DFT results

NbAl$_{3}$ (I4/mmm, No. 139), solute V atoms, rich limits set by the pure elements or spontaneous vacancies, ignoring other compounds by PBEsol on r²SCAN geometries (remark: the same calculation in r2SCAN missed its lab check; this route is in doubt) → equilibrium activation energy Q for diffusion via Al vacancies in the Nb-rich limit, measured from its lowest-energy site 2.73 eV, equilibrium activation energy for diffusion by the Al vacancy mechanism, relative to its most stable site (Al-rich limit) 5.56 eV
TiAl$_{3}$ (I4/mmm, No. 139), solute Os atoms, rich limits set by the pure elements or spontaneous vacancies, ignoring other compounds by RPBE on r²SCAN geometries (remark: the same calculation in r2SCAN missed its lab check; this route is in doubt) → equilibrium activation energy Q for diffusion via Al vacancies in the Ti-rich limit, measured from its lowest-energy site 2.73 eV, equilibrium activation energy for diffusion by the Al vacancy mechanism, relative to its most stable site (Al-rich limit) 4.69 eV
AuAl$_{2}$ (Fm$\bar{3}$m, No. 225), solute Nb atoms, rich limits set by the pure elements or spontaneous vacancies, ignoring other compounds by DFT (r2SCAN) (remark: this method missed its lab check) → equilibrium activation energy Q for diffusion via Al vacancies in the Au-rich limit, measured from its lowest-energy site 2.22 eV, equilibrium activation energy for diffusion by the Al vacancy mechanism, relative to its most stable site (Al-rich limit) 2.95 eV
PtAl$_{2}$ (Fm$\bar{3}$m, No. 225), solute Be atoms, rich limits set by the pure elements or spontaneous vacancies, ignoring other compounds by optB86b-vdW on r²SCAN geometries (remark: the same calculation in r2SCAN missed its lab check) → equilibrium activation energy Q for diffusion via Al vacancies in the Pt-rich limit, measured from its lowest-energy site 1.94 eV, equilibrium activation energy for diffusion by the Al vacancy mechanism, relative to its most stable site (Al-rich limit) 4.44 eV